Computed values

Calculations on a neutral C vacancy defect (next to 6 Hf) in trigonal HfNbCSn [P-3m1] (32-atom cell, from the pure elements) with HSE06 hybrid DFT (remark: doubtful: it includes the strain energy of another functional's geometry) yield a defect formation energy of 3.5 eV.
Calculations on monoclinic ordered In$_{0.75}$Ga$_{0.25}$Sb [C2] with r2SCAN meta-GGA yield a lattice parameter a of 18.37 angstrom, a b lattice parameter of 3.146 angstrom and a c-axis lattice parameter of 8.209 angstrom.
Calculations on monoclinic SnPt$_{2}$STe$_{4}$Se [Cm] with DFT (PBEsol) yield a ΔE$_{f}$ of -0.3 eV atom⁻¹.
Calculations on orthorhombic Ba$_{3}$Al$_{2}$GeSi(010) surface [Imm2] (12.5 Å film) with r2SCAN meta-GGA yield a work function φ of 3.1 eV.